Simulation summary

PBEsol run on orthorhombic Sn2CSi5 in Cmm2, No. 35, -1.5% uniaxial strain parallel to [010] finished: cell volume per atom = 20 Å3/atom
PBEsol run on rhombohedral Hf2InLiO6 in R3, No. 146, +2% uniaxial strain parallel to [0001] finished: strain-induced change in total energy = 1.982 meV per atom, uniaxial stress σ (positive in tension) = 2.898 GPa